| Compound | System | Method | Remark | E_seg at the most stable site vs. the same site type in bulk Al3Sc (negative if bound) [eV] |
|---|---|---|---|---|
| L12 Al3Sc Σ5 (210)[001] STGB containing Si substituted for Al | GB solute coverage = 0.89 atoms nm⁻² | r2SCAN meta-GGA | not checked against measurements | -0.52 |